First-principles data

Formula; Space group; Method; Result
monoclinic C₄H₆CuN₈; P2₁/c; r2SCAN+rVV10; "mean Bader effective charge QB of Cu 1.18 e; mean Bader effective charge QB of C 1.78 e; mean Bader effective charge QB of N -1.37 e; mean Bader effective charge QB of H 0.44 e"
tetragonal TiAg₃; P4/nmm; r2SCAN; E_f 0.0 eV per atom
cubic ScNi₄Al; F4̄3m; r2SCAN; E_f -0.5 eV per atom
orthorhombic Ag₆InBi; Pmm2; r2SCAN; N(EF) including spin-orbit coupling 0.28 per eV per atom